Computed values

Within r2SCAN, Mg2WRh3 (space group P4/mmm, tetragonal) is found to have an average Bader volume per Mg atom of 5.1 Å3, an average Bader volume per W atom of 14.1 Å3 and an average Bader volume per Rh atom of 21.3 Å3. Within r2SCAN, Zr2MnIn (space group Pmma, orthorhombic) is found to have an average Bader volume per Zr atom of 18.2 Å3, an average Bader volume per Mn atom of 19.8 Å3 and an average Bader volume per In atom of 26.6 Å3. Fe3Sn (space group Pmmn, orthorhombic) was studied in r2SCAN, where its average Bader volume per Fe atom equals 12.6 Å3 and its average Bader volume per Sn atom equals 18.9 Å3. Within r2SCAN, Pr2Zr2O7 (space group Fd-3m, cubic) is found to have an average Bader volume per Pr atom of 17.1 Å3, an average Bader volume per Zr atom of 10.1 Å3 and an average Bader volume per O atom of 14.5 Å3. MgPdIn5 (space group P4/mmm, tetragonal) was studied in r2SCAN, where its average Bader volume per Mg atom equals 8.0 Å3, its average Bader volume per Pd atom equals 21.7 Å3 and its average Bader volume per In atom equals 26.5 Å3. MgFeScO4 (space group Imma, orthorhombic) was studied in r2SCAN+U, where its average Bader volume per Mg atom equals 4.5 Å3, its average Bader volume per Fe atom equals 9.7 Å3, its average Bader volume per Sc atom equals 8.1 Å3 and its average Bader volume per O atom equals 13.9 Å3. CaPd5As2 (space group Immm, orthorhombic) was studied in r2SCAN, where its average Bader volume per Ca atom equals 14.0 Å3, its average Bader volume per Pd atom equals 18.3 Å3 and its average Bader volume per As atom equals 17.3 Å3. TaVMo6 (space group Cmmm, orthorhombic) was studied in r2SCAN, where its average Bader volume per Ta atom equals 14.9 Å3, its average Bader volume per V atom equals 10.9 Å3 and its average Bader volume per Mo atom equals 16.5 Å3.